Calculated properties

1. Ba2ZrPbO6 (Fm-3m), +1% biaxial strain in the (111) plane: HSE06@PBE calculated band gap 3.89 eV
2. Li2AuGe (F-43m), at 4.5 GPa: r²SCAN calculated band gap 0.00 eV
3. trigonal ordered CdS0.75Se0.25 (P3m1): B3LYP calculated band gap 1.88 eV
4. orthorhombic ordered Sc0.8In0.2N (Immm): GGA-PBE calculated band gap 0.62 eV